First-principles data

A (110) slab of Cd2SSe (I4_1/amd) (film thickness 5.9 Å) was studied in DFT (r2SCAN), where its average nearest-neighbor distance ⟨dNN⟩ equals 2.706 Å, its film thickness t from the outermost nuclear positions equals 4.017 Å and its separation of the closest pair of atoms equals 2.659 Å.

Within hybrid DFT (HSE06), a neutral Ni-site vacancy (V(Ni)) (site 1 of 2) in LiNi2IO6 (R3) (supercell of 40 atoms) is found to have a computed max. energy gap near EF of 2.269 eV, a computed HOMO-LUMO energy gap ΔEHL of 0.000 eV, a net magnetic moment of the simulation cell (spin only) of 0.000 μB and a maximum local spin moment of 1.732 μB.

PbCdZn6Se8 (P-42m) was studied in BEEF-vdW, where its computed max. energy gap near EF equals 0.332 eV and its computed HOMO-LUMO energy gap ΔEHL equals 0.332 eV.

Within DFT (r2SCAN), a neutral N vacancy (next to 2 Ge, 1 Hf and 1 Si) in HfGe3Si2N8 (R3m) (28-atom cell, from the pure elements) is found to have a formation energy of 3.03 eV.